Simulation summary

Crystal	Space group	Case	Functional	Remark	Result	experiment
CaPdCu(103) slab	Imma	-	r2SCAN meta-GGA	-	electron work function 3.19 eV	-
Ag8MnSb7S8	P1	-	HSE06 hybrid DFT	-	calculated Eg 0.09 eV	-
MgCd2Te3	Cc	-	r2SCAN+rVV10	-	V/N 34.2 A^3/atom	-
Lu2AgAl3(02-21) slab	R-3m	slab: large	the study of adsorption in HSE06+D4 (starting from r2SCAN's structures)	-	Cl* adsorption energy ΔE_ads (hybrid DFT, HSE06+D4) -2.69 eV; energy of adsorption of OH from the D4-corrected HSE06 hybrid functional -2.24 eV; E_ads(Cl) − E_ads(OH) (HSE06+D4) -0.448 eV	-
BaLaO	P4/nmm	-	r2SCAN meta-GGA	-	bulk modulus B0 22 GPa	-
PdW23N48	C222	-	r2SCAN meta-GGA	-	calculated Eg 0.13 eV	-
GdV2O4	Pnma	-	HSE06 hybrid DFT	-	calculated lowest direct bandgap 0.80 eV	-
Pt5Ge2	C2/c	(010) surface	DFT (PBEsol)	-	electron work function 5.21 eV	-
ordered Sr0.25Ca1.75MgO3(11-20) slab	P3m1	-	r2SCAN meta-GGA	-	surface energy γ 1.08 J/m²	-
Nb5Si3	P63/mcm	(10-12) surface	r2SCAN meta-GGA	-	electron work function 4.26 eV	-
Bi7Ge8TaTe20	Cm	-	HSE06 hybrid DFT	-	calculated Eg 0.44 eV	-
HgBeS2	I-42d	neutral vacant S site (Va_S), S-rich regime	r2SCAN+rVV10	-	formation enthalpy 2.04 eV	-
CuSi(001) slab	Immm	-	DFT (PBEsol)	-	surface energy γ 1.02 J/m²	-
NbAl3	Pm-3m	(111) surface	r2SCAN meta-GGA	-	electron work function 4.50 eV	NbAl3 (I4/mmm): work function 3.42 eV
KSrTa2O6	P4/mmm	-	DFT (PBEsol)	-	magnetic moment per atom 0.00 μ_B/atom	-
β-Mn-type Mo3Al2C(321) slab	-	-	r2SCAN+rVV10	-	surface energy γ 2.64 J/m²	-
Mg2GaSbO6	R3	-	r2SCAN+U, scaled to measurement	-	Mn²⁺ emission energy (r2SCAN+U) 1.78 eV	-
CuSn2As3	Cc	-	r2SCAN meta-GGA	-	surface energy γ of the lowest-energy face in its most stable termination 0.59 J/m²	-
Sn5W8O22	P63/m	-	HSE06 hybrid DFT	-	V/N 13.9 A^3/atom	-
Ni2AsTe2	P63/mmc	-	rev-vdW-DF2	-	enthalpy of formation -0.25 eV per atom	-
Mg2CdSeS2	Cmc21	Br interstitial (Br_i)	r2SCAN+rVV10, against HSE06's band edges	-	donor CTL below the CB minimum 1.29 eV; acceptor ionization energy ΔEA from the valence band edge 2.15 eV; ionisation energy of the defect's deepest level with respect to the closer band edge 1.29 eV	-
ScPdPt6(001) slab	P4/mmm	-	r2SCAN meta-GGA	-	surface energy γ 1.83 J/m²	-
Ti2TcSi6	C222	-	r2SCAN meta-GGA	-	magnetic moment per atom 0.00 μ_B/atom	-
Rh2In3	P-3m1	-	r2SCAN meta-GGA	-	enthalpy of formation -0.46 eV per atom	-
Ba2Sr(BO3)2	C2/m	-	r2SCAN meta-GGA	-	modulus of elasticity in shear 34 GPa; E 90 GPa	-
Ca4Sb2Te(100) slab	I-42d	-	r2SCAN meta-GGA	may be polar	surface energy γ 0.81 J/m²	-
Ti3Cr2Ge3	P63/mcm	-	DFT (PBEsol)	-	mean E_vac for a set of vacancies 1.83 eV	-
Te3SeO8	P-1	neutral vacant O site (Va_O), O-rich regime	r2SCAN+rVV10	-	formation enthalpy 2.31 eV	-
CrVS3	P21/m	-	r2SCAN meta-GGA	-	calculated Eg 0.43 eV	-
TlY4In3(AsO4)8	I-42m	-	B3LYP	-	calculated band gap with SOC 4.02 eV; density 5.33 g/cm^3; energy above the convex hull of competing phases 47 meV per atom	-
VRh	Cmmm	-	r2SCAN meta-GGA	-	modulus of elasticity in shear 99 GPa; E 260 GPa	-
Zr2SnN(10-10) slab	P63/mmc	-	r2SCAN meta-GGA	-	electron work function 3.35 eV	-